crystal, symmetry, system, functional, remark, result
ligand redistribution Ga(C2H5)3(g) + Si2H6(g) → GaH(C2H5)2(g) + CH3CH2SiH2SiH3(g), -, -, ωB97X-D3(BJ), -, activation entropy ΔS‡ at 298 K and 1 bar for the singlet pathway from isolated reactants -191.4 J/(mol K); zero-point energy correction to the activation enthalpy from separated reactants (singlet pathway) 12.0 kJ/mol
amorphous InGaZnO4 of low density (5.24 g/cm³), -, "O atom (bonded to 1 In, 1 Ga and 1 Zn; 2.70 Å from the defect) at interstitial H (charge -1; as H on metal; nearest metals Zn at 1.8 Å, In at 1.9 Å, In at 2.8 Å, Ga at 2.8 Å and In at 3.1 Å)", r2SCAN meta-GGA, "not checked against measurements; a learned potential made the glass; usually not the lowest form at this charge; without the cell's charged background, about 0.2 eV higher per unit of positive charge; with the core hole its sign may differ", "ΔEB(O 1s, initial state) with respect to the pristine-film O average -0.06 eV; initial-state O 1s core-level binding energy shift relative to the same atom in the defect-free structure 0.01 eV"
"O-transfer step from adsorbed MoOF2 to the Mo(321) surface, MoOF2* → MoF2* + O*", -, -, harmonic transition-state theory on optB88-vdW//rev-vdW-DF2, the same calculation in rev-vdW-DF2 missed its lab check on barriers, "decadic logarithm of the forward rate coefficient in s⁻¹ at 200 °C 7.4; decadic logarithm of the forward rate coefficient in s⁻¹ at 300 °C 8.4; decadic logarithm of the forward rate coefficient in s⁻¹ at 400 °C 9.0; 300 °C reverse rate constant per site at unit coverages, log10(k/s⁻¹) 6.5"
gas-phase dissociative ionization e⁻ + ZrCl4(thf) → ZrCl3(thf)⁺ + Cl + 2 e⁻, -, thf: tetrahydrofuran, PBE0-D3(BJ)//ωB97X-D3(BJ), not checked against measurements, thermochemical threshold Eth(0 K) 10.42 eV
"NH3/porous graphene (one molecule, free-standing sheet, fused two-ring C10 unit removed, 8 rim atoms with one H each)", -, -, HSE06-D3(BJ) on r2SCAN+rVV10 geometries, r2SCAN+rVV10 missed its lab check on the few such cases measured, Ead at the equilibrium physisorption distance (negative means bound) -0.340 eV
H-covered InN(0001)-2×2 with N adatoms, -, "reaction H* + H* → H2(g) (recombinative desorption) at an adatom and the nearest rest atom (N-H and In-H), 1.30 nm² cell", r2SCAN+rVV10, a structure isn't fully relaxed, "ZPE correction to the reaction energy, with separated products as the final state -0.19 eV"
reaction of adsorbed Nb(CH3)2 with adsorbed H to form adsorbed Nb(CH3) and adsorbed CH4 on the Si-terminated (10-12) facet of NbSi2, -, -, harmonic transition-state theory on RPBE//rev-vdW-DF2, "the surface itself rearranges; the saddle is only one stage's, and another may be higher; the path may not begin at the reactant's pose; DFT didn't follow the whole path", "300 °C reverse rate constant per site at unit coverages, log10(k/s⁻¹) -4.2"
cubic GaAs (gallium monoarsenide), "F-43m, no. 216", "in tension along [110], other stresses relaxed", r2SCAN meta-GGA, -, initial modulus of elasticity 121 GPa
antipolar Pbca-HfO2 with 18.8% of the host cations replaced by indium and 4.69% of the oxygen sites left vacant to compensate, -, "stress-free, one quasi-random Hf26In6O61 cell", r2SCAN+rVV10, -, cell volume per cation 33.32 Å^3
4H-SiC, P63mc, "interstitial H next to interstitial O, 4H polytype, charge +1, Cs symmetry, local vibrational mode: the 7th highest of 7, in a phonon gap", r2SCAN meta-GGA, "its lab check passed, but had no case like this", harmonic wavenumber shift Δν on substituting ¹⁸O for ¹⁶O at the defect's oxygen site -9.0 cm-1
amorphous In-Ga-Zn oxide (In:Ga:Zn = 1:2:1), -, "O atom (bonded to 2 Ga and 1 Zn; 3.08 Å from the defect) at an O vacancy (charge +2; the missing O was bonded to 2 Ga and 1 Zn; nearest metals Zn at 2.2 Å, Ga at 2.3 Å, Ga at 2.3 Å, Ga at 3.0 Å and Ga at 3.2 Å)", r2SCAN meta-GGA, "not checked against measurements; a learned potential made the glass; without the cell's charged background, about 0.2 eV higher per unit of positive charge; with the core hole its sign may differ", "ΔEB(O 1s, initial state) with respect to the pristine-film O average 0.24 eV; initial-state O 1s core-level binding energy shift relative to the same atom in the defect-free structure 0.36 eV"
the gas-phase dissociative electron attachment e⁻ + EtCp → C7H8 (SMILES CCC1=CC=C[C]1) + H⁻, -, parent molecule: ethylcyclopentadienyl radical, r2SCAN-D4//ωB97X-D3(BJ), not checked against measurements, thermochemical threshold Eth(0 K) 4.02 eV
V_O defect in the interface region of a-HfO2 on a-SiO2, -, "0.6 Å into the amorphous HfO2 from interface 2, total charge +1, reaction: H in the O vacancy → the vacancy + H on a nearby anion", r2SCAN meta-GGA, one path at one site in one model; an end point may not be fully relaxed; the end is hardly a minimum; the path dips below its start; the products have a lower arrangement; not checked against measurements, "energy difference between final and initial states, E_f − Ei 1.97 eV"
CCHCHC(C)CC/Ir(211), -, -, rev-vdW-DF2, this method missed its lab check, ΔE_form (ref. CH4(g) and H2(g)) 7.93 eV
isolated system of one neutral sodium atom and one neutral silicon atom, -, "lowest electronic state found, relative to the separate atoms", scalar-relativistic Hartree-Fock, not checked against measurements, pair potential V(r) at r = 0.1 Å 11461.1 eV; pair potential V(r) at r = 0.125 Å 8052.1 eV; pair potential V(r) at r = 0.15 Å 5952.4 eV; pair potential V(r) at r = 0.2 Å 3542.3 eV; pair potential V(r) at r = 0.25 Å 2239.8 eV; pair potential V(r) at r = 0.3 Å 1483.4 eV
Mo(NH2)I3* rearrangement to Mo(HI)(NH)I2* over Mo/N-terminated β-Mo2N(001), -, -, r2SCAN+rVV10//rev-vdW-DF2, "this method puts whole depositions too far uphill; the program warned about an electronic state; close to its periodic image, so may depend on the cell's size; a bond is so stretched that an adsorbate may be little more than its pieces", "reaction energy relative to isolated adsorbed species, without coadsorbate interactions 2.34 eV"
Ga dangling bond (backed by three N) with added H near the interface of SiO2 on GaN(1-100), -, 0.6 Å into the GaN from interface 1, HSE06 hybrid DFT, one site in one model; a lower structure may be missing; the passivant doesn't stay bonded at the defect; the defect moves or rebonds away from this site; not checked against measurements, "H binding energy at fixed charge state q = +1 (free-atom reference, positive = bound) 1.74 eV; H binding energy Eb (free-atom reference, EF at the GaN VBM, positive = bound) 4.10 eV; binding energy with respect to free atomic hydrogen for a mid-gap Fermi level in GaN (positive means favourable) 2.49 eV"
interstitially incorporated C close to where the SiO2 film meets the 4H-SiC(11-20) substrate, -, "0.9 Å into the 4H-SiC from interface 1, bonded to 1 C + 2 Si at charge +2, bonded to 1 C + 3 Si at charge -2", HISS, one site in one model; one charge is only metastable; a lower state of another sort isn't counted; the defect moves or rebonds away from this site; not converged with the cell's size; the same calculation in HSE06 missed its lab check, (0/-2) charge transition level above the VBM of 4H-SiC 4.12 eV
the reaction Al(acac)* → Al* + acac* on Ru(0001), -, acac: acetylacetonate, r2SCAN+rVV10//rev-vdW-DF2, this method puts whole depositions too far uphill, "reaction energy relative to isolated adsorbed species, without coadsorbate interactions 0.97 eV"
MoSe2/CuBiP2Se6 heterostructure (monolayer on polar monolayer), -, "2×2 on 1×1 cells, the polar layer strained to fit, the polar layer's dipole away from MoSe2, which lies on its side without the Cu", r2SCAN+rVV10, not checked against measurements, computed band gap 1.20 eV
"amorphous mixed oxide of indium, gallium and zinc in the atomic proportions 10:1:1", -, "O atom (neighbours Zn at 1.97 Å (which has 4 O), In at 2.09 Å (5 O), In at 2.20 Å (6 O), In at 2.20 Å (6 O)), defect-free, quenched sample 2, 1 eV broadening, energy scale calibrated to ZnO's measured peak", r2SCAN with a full core hole, such values missed their lab check; a learned potential made the glass, photon energy at which the O K-edge absorption cross section first reaches 0.25 Mb 532.07 eV; normalized first moment of the O K-edge XAS spectrum over 528–548 eV 538.44 eV; O K-edge XANES peak energy (peak 1 of 2) 534.1 eV; absorption peak position E_peak at the O K edge (peak 2 of 2) 539.3 eV
single Ir atom on a suspended 1T-PtSe2 monolayer containing a single Pt vacancy, -, where it lands from above, r2SCAN+rVV10, -, QB(Ir) 0.19 e; μ_Ir (Hirshfeld) 0.00 μB; total spin moment of the cell 1 μB; closest Ir–Se distance 2.29 Å
4-layer stack of InSe in AbbA CaaC AbbA BaaB stacking, -, "sites lettered from the bottom, anions in capitals", DFT-LDA, not checked against measurements, mean on-site electrostatic potential of layer 2 with respect to that of layer 1 (layers labeled from the bottom) 37.0 mV; mean on-site electrostatic potential of layer 3 with respect to that of layer 2 (layers labeled from the bottom) -19.6 mV; mean on-site electrostatic potential of layer 4 with respect to that of layer 3 (layers labeled from the bottom) -19.3 mV
pristine Cu(111) compared to a-SiO2 with a surface OH density of 4.1 per nm², -, "initial uptake of RuO4 after the inhibitor pyrrole (100 Pa; a layer with a one-molecule gap in each cell wherever it stays), precursor at 10 Pa", transition-state theory on optB88-vdW//r2SCAN+rVV10 (no better than guessing on published processes), "r2SCAN+rVV10 missed its lab check on sticking probabilities; first steps on ideal surfaces, not a film's selectivity; one patch of a glass that a learned potential made; the limits are for a further step that takes 1 s or no time; the slab has a lower form; this approach missed its lab check on selectivity; uptake on Cu(111) is rough; uptake on SiO2 is rough", minimum log10 ratio of the uptake rate on Cu(111) to that on SiO2 at 150 °C 10.1; minimum log10 ratio of the uptake rate on Cu(111) to that on SiO2 at 250 °C 9.0; minimum log10 ratio of the uptake rate on Cu(111) to that on SiO2 at 350 °C 8.2; upper end of the range of log10(rate on Cu(111) / rate on SiO2) for uptake at 150 °C 22.2; upper end of the range of log10(rate on Cu(111) / rate on SiO2) for uptake at 250 °C 21.1; upper end of the range of log10(rate on Cu(111) / rate on SiO2) for uptake at 350 °C 20.3
"amorphous mixed oxide of indium, gallium and zinc in the atomic proportions 4:2:3", -, "O atom (bonded to 2 In and 2 Ga; 3.05 Å from the defect) at an O vacancy holding two H (charge +2; as one H on metal and a hydroxyl; the missing O was bonded to 3 In and 1 Zn; nearest metals In at 2.0 Å, Zn at 2.1 Å, In at 2.3 Å, In at 2.7 Å and Ga at 3.1 Å)", r2SCAN meta-GGA, such values missed their lab check; a learned potential made the glass, ¹⁷O quadrupolar coupling constant C_Q -2.00 MHz; EFG tensor asymmetry 0.65
aqueous oxidation of the Si-Si bond of SiF-Si under the dimer of a nine-atom cage cut from Si(100) and capped with H (a cluster model of silicon) by H2O2, -, "3 further explicit waters, etchant at 1 mol/L, multistep oxidation", r2SCAN-D4/SMD//B3LYP-D4, this method missed its lab check, ΔG‡ at 25 °C (maximum rise in G from the reactants or any prior minimum) 57.0 kJ/mol; log10 of the per-bond transition state theory rate in s⁻¹ at 25 °C in 1 M etchant 2.8
gas-phase dissociative ionization e⁻ + Ge(OEt)3 → Ge(OEt)2⁺ (rearranged) + OEt + 2 e⁻, -, -, PBE0-D3(BJ)//ωB97X-D3(BJ), not checked against measurements; a structure keeps a stray imaginary mode, thermochemical threshold Eth(0 K) 9.84 eV
SiHMe3 adsorbed on bare NiAl(110), -, "coverage 1.08 per nm², intact", r2SCAN+rVV10, -, Bader net charge on the adsorbed molecule or its fragments 0.04 e; work function change upon adsorption -1.00 eV
electron-induced dipolar dissociation of gaseous SnH2 into H⁻ and SnH⁺, -, -, r2SCAN-D4//ωB97X-D3(BJ), not checked against measurements, thermochemical threshold Eth(0 K) 9.31 eV
gaseous Ir(CO), -, name: carbonyliridium, ωB97M-V//ωB97X-D3(BJ), "not checked against measurements; unsure, as CCSD(T) disagrees; includes a large, rough spin-orbit shift", electron affinity (vertical) 0.79 eV; adiabatic EA 0.89 eV; anion vertical detachment energy 1.00 eV
amorphous RuO2 film on Ru(0001) bearing 3.8 OH/nm² (model of the native oxide on Ru), -, "reaction [C2H3O2]* + HfCl4 → Cl* + [C2H3O2]HfCl3* at a full inhibitor layer of acetic acid (bound by AcOH + OH* → C2H3O2* + H2O; 3.8 per nm²), 1.57 nm² cell", optB88-vdW//r2SCAN+rVV10, not checked against measurements; its electronic state is in doubt; one patch of a glass that a learned potential made; other bonds change too, energy of the adsorbed products relative to the separated reactants -0.09 eV
extra Pb atom in porous organosilicate dielectric (SiCOH) with 2 CH3 : 3 Si, -, mean over cells' lowest sites, PBEsol on r2SCAN geometries, not checked against measurements; the glass is a bond-switching model, double donor level (2+/+) above Ev 1.65 eV; donor level (+/0) above Ev 3.04 eV